- monoclinic TiSi5C5Sn in #6: GGA-PBEsol mean distance from the Ti site to its 4 nearest neighbours 2.343 Å